r2SCAN gives Bi substituting for Pt (site 4 of 4) in a sheet of Pt4S3Se5 (12.5% Bi) a largest atomic spin magnetic moment of 0.141 μB.
TM gives Cu$_2$SnSiF$_{12}$ (#2) a largest atomic spin magnetic moment of 0.805 μB.
WC predicts that the SbVO$_4$(001) surface (#14) (5.2 Å slab) (remark: not the ground state) has a largest atomic spin magnetic moment of 0.000 μB.
HSE06 predicts that AuCoF6 (P-1) has a largest atomic spin magnetic moment of 3.245 μB.